RPBE run on substitutional Ru on Al sites at the RuAl(110)/TiN(111) interface (Ti-terminated TiN), 1.64 nm² per antisite atom, 13:21 surface unit cells, rotation angle 11.3°, misfit strains of 1.7% and -1.2% taken up by TiN (remark: the same calculation in r2SCAN missed its lab check; an idealized interface, with no sites tried inside the TiN; the conductor would break within itself first) finished: negative of the Rice–Wang embrittling potency for an antisite atom on the RuAl fracture surface = 0.48 eV
RPBE run on Mo substituting for Si at the coincidence interface of tetragonal MoSi2(110) with N-terminated wurtzite AlN(000-1), 0.71 nm² per antisite atom, 4:9 surface unit cells, rotation angle 0.1°, misfit strains of -2.8% and -3.1% taken up by AlN (remark: the same calculation in r2SCAN missed its lab check; an idealized interface, with no sites tried inside the AlN; the conductor would break within itself first; the fracture surfaces are metastable) finished: negative of the Rice–Wang embrittling potency for an antisite atom on the MoSi₂ fracture surface = -0.76 eV
RPBE run on Mo substituting for Si at the coincidence interface of tetragonal MoSi2(110) with Ti(0001), a single antisite atom per 0.71 nm², 4:9 in-plane cell ratio, misoriented by 0.1°, Ti strained 2.8%/2.5% (remark: the same calculation in r2SCAN missed its lab check; an idealized interface, with no sites tried inside the Ti; a lower, rearranged form isn't counted; the conductor would break within itself first) finished: negative of the Rice–Wang embrittling potency for an antisite atom on the MoSi₂ fracture surface = -0.74 eV
DFT (PBEsol) run on substitutional Si on W sites at the (114)[11̄0] symmetric tilt grain boundary of C11b-WSi₂, one antisite atom per 0.82 nm² (remark: not checked against measurements) finished: Rice-Wang embrittlement energy per antisite atom, negative if embrittling, antisite atom at the most stable site of either fracture surface = -2.13 eV
DFT (PBEsol) run on Al substituting for Cu at the coincidence interface of Al-terminated θ-CuAl2(001) with O-terminated α-quartz SiO2(0001), one antisite atom per 1.08 nm², matched at 3:5 surface cells, rotated by 15°, SiO2 strained by 3.5% and -0.4% (remark: the same calculation in r2SCAN missed its lab check; an idealized interface, with no sites tried inside the SiO2; the partner has distorted; the conductor would break within itself first; the fracture surfaces are metastable; the bare oxygen-rich face may have a lower form) finished: negative of the Rice–Wang embrittling potency for an antisite atom on the CuAl₂ fracture surface = 0.17 eV
r2SCAN meta-GGA run on Si substituting for Mo at the coincidence interface of tetragonal MoSi2(110) with Si-terminated 3C-SiC(111), 0.71 nm² per antisite atom, 4:9 surface unit cells, rotation angle 0.1°, misfit strains of -2% and -2.3% taken up by SiC (remark: this method missed its lab check; an idealized interface, with no sites tried inside the SiC) finished: negative of the Rice–Wang embrittling potency for an antisite atom on the MoSi₂ fracture surface = -0.96 eV, change in the ideal work of separation per unit area, antisite on the MoSi₂ fracture surface = -0.22 J m-2
r2SCAN meta-GGA run on Mo-site Si at the commensurate MoSi₂(110)/TaN(0001) heterointerface, with tetragonal MoSi₂ and Ta-terminated TaN of WC type, 0.71 nm² per antisite atom, 4:9 surface unit cells, rotation angle 0.1°, misfit strains of 2.8% and 2.5% taken up by TaN (remark: this method missed its lab check; an idealized interface, with no sites tried inside the TaN; the host has moments that may be an artifact; the conductor would break within itself first) finished: negative of the Rice–Wang embrittling potency for an antisite atom on the TaN fracture surface = -1.16 eV, change in the ideal work of separation per unit area, antisite on the TaN fracture surface = -0.26 J m-2
RPBE run on Al substituting for Cu at the coincidence interface of Al-terminated θ-CuAl2(001) with TiN(001), 0.72 nm² per antisite atom, 1:4 surface unit cells, rotation angle 0°, misfit strains of 0.3% and 0.3% taken up by TiN (remark: the same calculation in r2SCAN missed its lab check; an idealized interface, with no sites tried inside the TiN) finished: negative of the Rice–Wang embrittling potency for an antisite atom on the CuAl₂ fracture surface = -0.24 eV
RPBE run on Si replacing Ni at the (111) twin boundary in NiSi with the MnP structure, one antisite atom per 1.14 nm² (remark: not checked against measurements; the cut leaves faces that lie above the crystal's plain ones) finished: Rice-Wang strengthening energy per antisite atom (positive = strengthening, negative = embrittling), antisite atom remaining in its as-cleaved surface site = -0.66 eV
RPBE run on aluminum on Co sites in the CoAl(110) / Si-terminated 3C-SiC(111) coincidence interface, 0.90 nm² per antisite atom, 8:11 surface unit cells, rotation angle 12.4°, misfit strains of 3.1% and -3.3% taken up by SiC (remark: the same calculation in r2SCAN missed its lab check; an idealized interface, with no sites tried inside the SiC; the host has moments that may be an artifact; the interface was relaxed in a higher electronic state) finished: negative of the Rice–Wang embrittling potency for an antisite atom on the CoAl fracture surface = -0.76 eV
RPBE run on aluminum on Ru sites in the RuAl(110) / Si-terminated 3C-SiC(111) coincidence interface, 1.64 nm² per antisite atom, 13:20 surface unit cells, rotation angle 16.1°, misfit strains of 0.8% and -1.3% taken up by SiC (remark: the same calculation in r2SCAN missed its lab check; an idealized interface, with no sites tried inside the SiC; includes a transfer of charge that parted faces wouldn't have) finished: negative of the Rice–Wang embrittling potency for an antisite atom on the SiC fracture surface = 0.20 eV
r2SCAN meta-GGA run on Ti substituting for Si at the (101) twin boundary in C54 TiSi2, one antisite atom per 0.80 nm², with a the shortest axis and c the longest (remark: not checked against measurements; the host has moments that may be an artifact) finished: Rice-Wang strengthening energy per antisite atom (positive = strengthening, negative = embrittling), antisite atom remaining in its as-cleaved surface site = -0.78 eV, change in the work of separation per area (antisite atom left where the cleavage finds it) = -0.16 J/m², free-surface segregation energy from a substitutional site in bulk TiSi2 (negative if bound) (antisite atom left where the cleavage finds it) = -1.45 eV
DFT (PBEsol) run on Ni substituting for Si at the metastable form of the coincidence interface of Si-terminated NiSi2(111) with O-terminated α-quartz SiO2(0001), 0.88 nm² per antisite atom, 7:4 surface unit cells, rotation angle 19.1°, misfit strains of 2.4% and 2.4% taken up by SiO₂ (remark: the same calculation in r2SCAN missed its lab check; an idealized interface, with no sites tried inside the SiO2; the partner has distorted; the clean interface may be only metastable; the fracture surfaces are metastable; the conductor would break within itself first; the bare oxygen-rich face may have a lower form) finished: negative of the Rice–Wang embrittling potency for an antisite atom on the NiSi₂ fracture surface = -1.25 eV
rev-vdW-DF2 run on Mo substituting for Si at the coincidence interface of tetragonal MoSi2(110) with two sheets of graphene, 1 antisite/0.71 nm², 4:13 surface cells, 13.9° twist, 2.1% and 1.8% graphene strain (remark: the same calculation in r2SCAN missed its lab check; an idealized interface, with no sites tried inside the graphene) finished: Rice-Wang change in the work of separation per antisite atom (negative if embrittling) (antisite atom on the graphene fracture surface) = 6.71 eV
DFT (PBEsol) run on Cu substituting for Al at the metastable form of the Σ5 (310)[001] symmetric tilt grain boundary in θ-CuAl2, one antisite atom per 0.91 nm² (remark: not checked against measurements) finished: Rice-Wang embrittlement energy per antisite atom, negative if embrittling, antisite atom at the most stable site of either fracture surface = 0.40 eV
r2SCAN meta-GGA run on atom of cobalt in place of silicon at the coincidence boundary between (0001)-oriented titanium and the Si-terminated (111) face of CoSi₂, a single antisite atom per 0.86 nm², 7:12 in-plane cell ratio, misoriented by 10.9°, Ti strained -2.2%/-2.2% (remark: this method missed its lab check; an idealized interface, with no sites tried inside the Ti; the partner has distorted; the host has moments that may be an artifact; the interface was relaxed in a higher electronic state; the conductor would break within itself first) finished: Rice–Wang ΔW_sep per antisite atom, antisite on the Ti fracture surface, negative means embrittling = 0.98 eV, change in the work of separation per area (antisite atom on the Ti fracture surface) = 0.18 J/m²
RPBE run on Co substituting for Si at the coincidence interface of B20 CoSi(001) with Ru(0001), one antisite atom per 0.96 nm², matched at 5:15 surface cells, rotated by 11.6°, Ru strained by 2.5% and -1.4% (remark: the same calculation in r2SCAN missed its lab check; an idealized interface, with no sites tried inside the Ru; the interface was relaxed in a higher electronic state; the host has moments that may be an artifact; the conductor would break within itself first) finished: negative of the Rice–Wang embrittling potency for an antisite atom on the CoSi fracture surface = 0.11 eV
r2SCAN meta-GGA run on Al substituting for Ru at the metastable form of the coincidence interface of RuAl(110) with O-terminated α-quartz SiO2(0001), one antisite atom per 1.26 nm², matched at 10:6 surface cells, rotated by 0°, SiO2 strained by 1.1% and -1% (remark: this method missed its lab check; an idealized interface, with no sites tried inside the SiO2; the partner has distorted; the clean interface may be only metastable; may not be fully relaxed; the host has moments that may be an artifact; the interface was relaxed in a higher electronic state; the conductor would break within itself first; the fracture surfaces are metastable; the bare oxygen-rich face may have a lower form) finished: negative of the Rice–Wang embrittling potency for an antisite atom on the RuAl fracture surface = 0.83 eV, change in the ideal work of separation per unit area, antisite on the RuAl fracture surface = 0.11 J m-2
DFT (PBEsol) run on atom of scandium replacing aluminum at the coincidence interface joining the (111) face of Al₃Sc to the (0001) face of ruthenium, a single antisite atom per 0.87 nm², 3:13 in-plane cell ratio, misoriented by 16.1°, Ru strained 2.7%/2.7% (remark: the same calculation in r2SCAN missed its lab check; an idealized interface, with no sites tried inside the Ru; the conductor would break within itself first) finished: Rice–Wang ΔW_sep per antisite atom, antisite on the Ru fracture surface, negative means embrittling = -0.28 eV
RPBE run on atom of scandium replacing aluminum at the coincidence interface joining the (111) face of Al₃Sc to the (0001) face of titanium, a single antisite atom per 0.87 nm², 1:4 in-plane cell ratio, misoriented by 0°, Ti strained -1.6%/-1.6% (remark: the same calculation in r2SCAN missed its lab check; an idealized interface, with no sites tried inside the Ti; the conductor would break within itself first) finished: negative of the Rice–Wang embrittling potency for an antisite atom on the Al₃Sc fracture surface = -0.34 eV
RPBE run on Ni substituting for Al at the Σ5 (210)[001] symmetric tilt grain boundary in NiAl with the CsCl structure, one antisite atom per 0.73 nm² (remark: not checked against measurements) finished: Rice-Wang strengthening energy per antisite atom (positive = strengthening, negative = embrittling), antisite atom remaining in its as-cleaved surface site = 0.64 eV
DFT (PBEsol) run on Σ3 (112)[11̄0] symmetric tilt CSL boundary in CsCl-type RuAl with Al substituted by Ru, one antisite atom per 0.87 nm² (remark: not checked against measurements) finished: Rice-Wang embrittlement energy per antisite atom, negative if embrittling, antisite atom at the most stable site of either fracture surface = 0.72 eV
r2SCAN meta-GGA run on substitutional Ni on the Si site at the Si-terminated NiSi₂(111)/Ta-terminated WC-type TaN(0001) coincidence interface, 0.88 nm² per antisite atom, 7:12 surface unit cells, rotation angle 10.9°, misfit strains of -1% and -1% taken up by TaN (remark: this method missed its lab check; an idealized interface, with no sites tried inside the TaN; the host has moments that may be an artifact; the conductor would break within itself first) finished: negative of the Rice–Wang embrittling potency for an antisite atom on the NiSi₂ fracture surface = 0.16 eV, change in the ideal work of separation per unit area, antisite on the NiSi₂ fracture surface = 0.03 J m-2
RPBE run on Si substituting for Mo at the metastable form of the coincidence interface of tetragonal MoSi2(110) with O-terminated α-quartz SiO2(0001), 1.59 nm² per antisite atom, 9:7 surface unit cells, rotation angle 19°, misfit strains of 4.4% and 4% taken up by SiO₂ (remark: the same calculation in r2SCAN missed its lab check; an idealized interface, with no sites tried inside the SiO2; the partner has distorted; the clean interface may be only metastable; the conductor would break within itself first; the fracture surfaces are metastable; the bare oxygen-rich face may have a lower form) finished: negative of the Rice–Wang embrittling potency for an antisite atom on the MoSi₂ fracture surface = -0.11 eV
r2SCAN meta-GGA run on Si substituting for W at the coincidence interface of tetragonal WSi2(110) with N-terminated TiN(111), one antisite atom per 0.71 nm², matched at 4:9 surface cells, rotated by 0.2°, TiN strained by 1.2% and 0.4% (remark: this method missed its lab check; an idealized interface, with no sites tried inside the TiN) finished: negative of the Rice–Wang embrittling potency for an antisite atom on the WSi₂ fracture surface = -2.16 eV, change in the ideal work of separation per unit area, antisite on the WSi₂ fracture surface = -0.49 J m-2
DFT (PBEsol) run on Σ3 (112)[11̄0] symmetric tilt CSL boundary in CsCl-type IrAl with Ir substituted by Al, one antisite atom per 0.88 nm² (remark: not checked against measurements) finished: Rice-Wang embrittlement energy per antisite atom, negative if embrittling, antisite atom at the most stable site of either fracture surface = -2.25 eV
r2SCAN meta-GGA run on substitutional Mo on Si sites at the (103)[010] symmetric tilt grain boundary of C11b-MoSi₂, one antisite atom per 0.99 nm² (remark: not checked against measurements) finished: Rice-Wang embrittlement energy per antisite atom, negative if embrittling, antisite atom at the most stable site of either fracture surface = -0.90 eV, ΔW_sep per area (antisite at its most stable site on either fracture surface) = -0.15 J m-2, ΔE_seg^s, bulk MoSi₂ substitutional site → most stable site on either fracture surface, antisite atom (negative if segregation is favored) = -2.55 eV
r2SCAN meta-GGA run on Sc substituting for Al at the Σ11 (113)[1-10] symmetric tilt grain boundary in L12 Al3Sc, one antisite atom per 1.11 nm² (remark: not checked against measurements) finished: Rice-Wang embrittlement energy per antisite atom, negative if embrittling, antisite atom at the most stable site of either fracture surface = -0.44 eV, ΔW_sep per area (antisite at its most stable site on either fracture surface) = -0.06 J m-2, ΔE_seg^s, bulk Al₃Sc substitutional site → most stable site on either fracture surface, antisite atom (negative if segregation is favored) = -1.04 eV
RPBE run on Si substituting for Ti at the coincidence interface of C54 TiSi2(001) with Ru(0001), one antisite atom per 0.79 nm², matched at 1:3 surface cells, rotated by 29.9°, Ru strained by 2% and 1.4%, with a the shortest axis and c the longest (remark: the same calculation in r2SCAN missed its lab check; an idealized interface, with no sites tried inside the Ru; the conductor would break within itself first) finished: Rice–Wang ΔW_sep per antisite atom, antisite on the Ru fracture surface, negative means embrittling = -1.49 eV
RPBE run on Ni substituting for Al at the coincidence interface of NiAl(110) with bcc Ta(110), a single antisite atom per 0.70 nm², 2:3 in-plane cell ratio, misoriented by 0°, Ta strained 0.1%/0.1% (remark: the same calculation in r2SCAN missed its lab check; an idealized interface, with no sites tried inside the Ta; the conductor would break within itself first) finished: Rice–Wang ΔW_sep per antisite atom, antisite on the Ta fracture surface, negative means embrittling = 1.05 eV
r2SCAN+rVV10 run on Si substituting for Co at the coincidence interface of B20 CoSi(001) with two sheets of graphene, 1 antisite/0.77 nm², 4:15 surface cells, 15° twist, 0.8% and -3% graphene strain (remark: the same calculation in r2SCAN missed its lab check; an idealized interface, with no sites tried inside the graphene; may not be fully relaxed; the host has moments that may be an artifact; the interface was relaxed in a higher electronic state) finished: negative of the Rice–Wang embrittling potency for an antisite atom on the CoSi fracture surface = -0.13 eV, change in the ideal work of separation per unit area, antisite on the CoSi fracture surface = -0.03 J m-2
r2SCAN meta-GGA run on Al occupying Sc sites at the coincidence-lattice interface of Al₃Sc(111) against Ta-terminated TaN(0001) (WC structure), 0.87 nm² per antisite atom, 1:4 surface unit cells, rotation angle 0°, misfit strains of -1.6% and -1.6% taken up by TaN (remark: this method missed its lab check; an idealized interface, with no sites tried inside the TaN; the host has moments that may be an artifact; the conductor would break within itself first) finished: negative of the Rice–Wang embrittling potency for an antisite atom on the TaN fracture surface = 0.52 eV, change in the ideal work of separation per unit area, antisite on the TaN fracture surface = 0.10 J m-2